First-principles data

formula & symmetry & system & expt. & method & remark & computed electronic band gap [eV] \\
\hline
Pb3SnSeTe2S & Pmm2, No. 25 & biaxial ε_∥ = +1.6%, (001) plane & - & rMS-RPBEl & - & 0.18 \\
Fe3Pt4Cu & P4/mmm, No. 123 & - & - & DFT-LDA & - & 0.00 \\
cinnabar-type HgSe & - & [11-20], [1-100] shear strain component = +2.4% & unstrained HgSe (F-43m): band gap 0.0 eV (zero-gap material) & GW (G0W0@HSE06) & - & 1.71 \\
Pt2Pd8MgInGe2 & I4/mmm, No. 139 & biaxial ε_∥ = +3.6%, (001) plane & - & r2SCAN meta-GGA & - & 0.00 \\
Se3S & P1, No. 1 & - & - & GLLB-SC & - & 2.51 \\
double perovskite Sr2AlTaO6 & - & +1% [110] uniaxial strain & - & DFT (PBEsol) & - & 3.56 \\
C8H7BrS2 & P-1, No. 2 & - & - & HSE06+D3 & - & 2.24 \\
Sr2RuAlO6 & Fm-3m, No. 225 & - & - & r2SCAN meta-GGA & not the ground state & 0.54 \\
YRuPd & Imma, No. 74 & - & - & r2SCAN meta-GGA & - & 0.00 \\
Hg3STe2 & P1, No. 1 & - & - & HSE06 hybrid DFT & - & 1.03 \\
Sn2PtS6 & C2/m, No. 12 & - & - & HSE06+D3 & - & 2.31 \\
Ni6AgAu & P4/mmm, No. 123 & ferromagnetic & - & MN15-L & - & 0.00 \\
Ag7Ge & Fm-3m, No. 225 & biaxial ε_∥ = +1%, (001) plane & - & HSE06 hybrid DFT & - & 0.00 \\
Nb2CrFe3 & P63/mmc & +1.2% uniaxial strain along [0001] & - & HISS & - & 0.00 \\
ZrHfSiGe & Pmmm, No. 47 & at the lattice parameters of ZrTiSiGe & - & rev-vdW-DF2 & - & 0.00 \\
CoPtBr6 & C2/m, No. 12 & non-spin-polarized & - & rVV10 & - & 0.00 \\